First-principles data

According to DFT-PBEsol, Ga2 N3 Y1 (C2/c) (in the YSc<sub>2</sub>N<sub>3</sub> lattice) has an electron effective mass m* of 0.11 m_0. According to DFT-PBE, Al1 B1 N2 (P-4m2) has an electron effective mass m* of 0.43 m_0. According to DFT-PBE, Cd1 Cs1 F4 Li1 (P4/mmm) (in the CsLiCoF<sub>4</sub> lattice) has an electron effective mass m* of 0.56 m_0. According to DFT-PBEsol, Al1 La2 O6 Y1 (P4/mmm) has an electron effective mass m* of 0.64 m_0. According to rVV10, Ge1 S2 Sb2 Te2 (R3m) (under biaxial strain of +2% in the (0001) plane) has an electron effective mass m* of 0.79 m_0. At the DFT (r2SCAN) level, N11 Na3 V6 (P4bm) (-1% uniaxial strain parallel to [100]) shows an electron effective mass m* of 1.63 m_0. At the RPBE level, CsAlSiO4 (Pnc2) shows an electron effective mass m* of 0.46 m_0. According to DFT-PBEsol, CaF2 (Fm-3m) (+0.5% biaxial strain in the (001) plane) has an electron effective mass m* of 0.54 m_0. At the DFT (r2SCAN) level, BaPbSn2O6 (P4/mmm) shows an electron effective mass m* of 0.25 m_0. At the DFT-PBEsol level, a sheet of Hf1 S6 Ti1 (strained +2% along both in-plane axes) shows an electron effective mass m* of 0.61 m_0. According to mBJ, C4 Hf1 Si3 (P3m1) has an electron effective mass m* of 0.54 m_0. At the DFT-PBE level, Bi1 Hf2 K1 O6 (Fm-3m) (remark: doubtful) shows an electron effective mass m* of 0.26 m_0. At the DFT (r2SCAN) level, BaCaTi2O6 (P4/mmm) (at 12 GPa) shows an electron effective mass m* of 0.59 m_0. According to DFT-PBEsol, Ge3 N8 Si3 (Pm) has an electron effective mass m* of 0.36 m_0. According to DFT-PBE, H2 K1 Li1 Te2 (Pm) (+1.6% uniaxial strain parallel to [001]) has an electron effective mass m* of 0.53 m_0. At the DFT (LDA) level, Hf1 O6 Pb1 Sr2 (P4/mmm) shows an electron effective mass m* of 0.22 m_0. At the DFT-PBE level, In1 N4 Sc1 Y2 (R3m) (under biaxial strain of -2.4% in the (0001) plane) shows an electron effective mass m* of 0.36 m_0. At the MS2 level, Cd1 K4 P2 (R-3m) (-1.6% uniaxial strain parallel to [11-20]) shows an electron effective mass m* of 0.29 m_0. According to DFT-PBE, Hf2 K1 O6 Sc1 (P4/mmm) (remark: doubtful) has an electron effective mass m* of 0.96 m_0. At the DFT-PBE level, Al4 As6 Ga1 In1 (P3m1) shows an electron effective mass m* of 0.08 m_0. At the DFT-PBE level, PbCdSe2 (Cm) (remark: doubtful) shows an electron effective mass m* of 0.62 m_0. At the vdW-DF-C09 level, Al1 In1 N3 Sc1 (C2/c) (C2-ordered, unlike-pair fraction 71%) shows an electron effective mass m* of 0.60 m_0. According to DFT-PBEsol, K1 La1 O4 Ti1 (P4/nmm) (under biaxial strain of +1.6% in the (001) plane) has an electron effective mass m* of 0.80 m_0. At the DFT-PBEsol level, calcium dichloride (P4<sub>2</sub>/mnm) (3 GPa) shows an electron effective mass m* of 0.85 m_0.